DFT results

compound, space group, system, functional, energy relative to the unstrained structure [meV/atom], average in-plane stress (tensile positive) [GPa]
SnSi7, Amm2, +2% biaxial strain in the (001) plane, LAK, 9.023, 3.188